Simulation summary

Compound; System; Method; Quadrupole coupling eQVzz/h of ¹⁴N [MHz]; Net spin on the atom (in its Voronoi cell) [electrons]
GaN; pair made of Al substituting for Ga and B substituting for Ga, charge +1, spin 1/2, about Cs symmetry, nucleus: N with 1 Al at 1.89 Å and 3 Ga at 1.95 to 1.96 Å, 2.89 Å from the atom with the most spin; r2SCAN on HSE06 geometries; -0.79; 0.046